Calculated properties

Formula  Symmetry  Case  Theory  Remark  Result
Ru(0001) with 1 ML of H in fcc sites  -  N atom (in a molecule with no bond to the surface; bonded to 2 C and Si) of intact adsorbed SiMe3(NMe2), surface concentration Γ = 0.99 nm⁻²  r²SCAN on r²SCAN+rVV10 geometries  the hole is probably overscreened in this small cell  Bader charge of N with the core hole (hole charge included) -1.31 e; Bader electrons gained by the adsorbate upon core-hole creation (overestimates the charge transfer) 0.21
w-aluminium nitride  -  defect pair of a vacancy on the nitrogen sublattice and a substitutional zirconium impurity at the aluminum site, charge -2, atom: N with 3 Al at 1.85 to 1.88 Å and 1 Zr at 2.22 Å, 2.2 Å from the defect  r2SCAN meta-GGA  the vacancy's electrons may be shared out unevenly  N Bader charge q (ground state) -2.30 e; shift in the QTAIM atomic charge of N from its value in the defect-free crystal 0.10 e
a-Si3N4 with 4.3 F/nm² and 4.3 NH/nm²  -  surface N atom (bonded to H and 2 Si, and to W of the adsorbate; 0.7 Å below the adsorbate-free surface's top heavy atom) beside intact adsorbed WF6, surface concentration Γ = 0.86 nm⁻²  r²SCAN on r²SCAN+rVV10 geometries  one small patch, and a learned potential made the glass; the surface is metastable, as it has a lower form; at best metastable, as a reacted form is lower  ground-state q_Bader(N) -1.85 e; Bader charge of N with the core hole (hole charge included) -1.54 e
Si(100)-2×1 surface saturated with H–Si–Si–OH dimers, all oriented the same way within a row  -  N atom (in a molecule with no bond to the surface; bonded to 2 N; accepting an H bond from O) of intact adsorbed benzotriazole, surface concentration Γ = 0.85 nm⁻²  r²SCAN on r²SCAN+rVV10 geometries  the surface is metastable, as it has a lower form  ground-state q_Bader(N) -0.11 e
wurtzite gallium(III) nitride  -  defect pair of a substitutional zinc impurity at the gallium site and a substitutional germanium impurity at the gallium site, charge 0, atom: N with 1 Ge at 1.85 Å, 2 Ga at 1.95 to 1.96 Å and 1 Zn at 2.07 Å, 1.8 Å from the defect  r2SCAN meta-GGA  -  N Bader charge q (ground state) -1.60 e; shift in the QTAIM atomic charge of N from its value in the defect-free crystal 0.01 e
h-BN  P63/mmc  C on B's site next to N on B's site, at the measured lattice, charge -1  r2SCAN meta-GGA  -  QTAIM charge of a single N atom 2.5 Å away from the defect centre -1.58 e; QTAIM charge of a single N atom 2.8 Å away from the defect centre -1.88 e; mean Bader charge on 2 B atoms at 3.2 Å from the defect centre 2.20 e; mean Bader charge on 2 B atoms at 3.4 Å from the defect centre 2.21 e; QTAIM charge of a single N atom 3.5 Å away from the defect centre -2.21 e; QTAIM charge of a single B atom 3.7 Å away from the defect centre 2.21 e
a-HfO2/a-SiO2 capacitor with TiN(001) top and bottom electrodes and an extra 1.7 O atoms per nm²  -  N atom (bonded to 1 H at 1.02 Å and 5 Ti at 2.13 to 2.29 Å; bonded to the added H; in the electrode's outer plane against the amorphous HfO2) at interstitial H (1.0 Å outside the electrode's outer plane against the amorphous HfO2) in a stack  r2SCAN meta-GGA  one small model of the interface; the stack has a lower, rebuilt form  q_Bader(N) in the ground state -1.69 e
clean (110) surface of tungsten  -  N atom (bonded to 2 C and Zr, and to W of the surface; one of 3 alike) of intact adsorbed Zr(NMe2)4, surface concentration Γ = 0.88 nm⁻²  r²SCAN on r²SCAN+rVV10 geometries  at best metastable, as a reacted form is lower  ground-state q_Bader(N) -1.29 e; Bader charge of N with the core hole (hole charge included) -1.23 e; Bader electrons gained by the adsorbate upon core-hole creation (overestimates the charge transfer) 0.61; max–min spread in initial-state N 1s chemical shifts among like atoms 0.19 eV
bare TiN(100)  -  surface N atom (bonded to 5 Ti, and to Ga of the adsorbate; 0.1 Å below the adsorbate-free surface's top heavy atom) beside the adsorbed product of the step GaMe3 → GaMe2* + Me*, coverage 0.86 per nm²  r²SCAN on r²SCAN+rVV10 geometries  the program warned about the relaxation's electronic state; the product may have lower forms  ground-state q_Bader(N) -1.75 e; Bader charge of N with the core hole (hole charge included) -1.48 e